First-principles data

Formula; Space group; Case; Functional; Remark; Result
Sr2CuP2O8; C2/m; As substituting for P, 1 in 4; Hartree-Fock; not the ground state; computed occupied-unoccupied gap 13.95 eV
AgCd2GaS4; Pmn21; C on the S site (C_S) (site 1 of 3), site fraction 1/16; HSE06; -; "computed occupied-unoccupied gap 1.138 eV; total magnetic moment per cell 2 Bohr magnetons; maximum atom-resolved spin moment 0.923 Bohr magnetons"
ordered ZrSe0.5Te1.5; -; 2D form; OFR2; doubtful: the k-points may have missed a band edge, or a crossing of bands; computed occupied-unoccupied gap 0.047 eV
Ga2GeO5; Pnnm; Be substituting for Ga (6-fold site), 1 in 8; HISS; -; "computed occupied-unoccupied gap 4.323 eV; total magnetic moment per cell 1 Bohr magnetons; maximum atom-resolved spin moment 0.766 Bohr magnetons"
potassium trifluorostannate(II); R-3; O on the F site (O_F), with 16.7% oxygen; DD-r²SCANH; -; "computed occupied-unoccupied gap 4.046 eV; total magnetic moment per cell 1 Bohr magnetons; maximum atom-resolved spin moment 0.177 Bohr magnetons"
Si6CGe5; C222; neutral Ge interstitial (Ge_i), supercell size: 24 atoms; GFN1-xTB (tight binding); -; computed occupied-unoccupied gap 0.000 eV
ordered Ge0.125Si0.875; Pmn21; neutral Si monovacancy (V_Si) (site 7 of 7), supercell size: 32 atoms; PBEsol; -; computed occupied-unoccupied gap 0.000 eV
Pb4SnS5; R-3m; Ga on the Pb site (Ga_Pb) (site 3 of 4), with 25% gallium; AM05; -; computed occupied-unoccupied gap 0.000 eV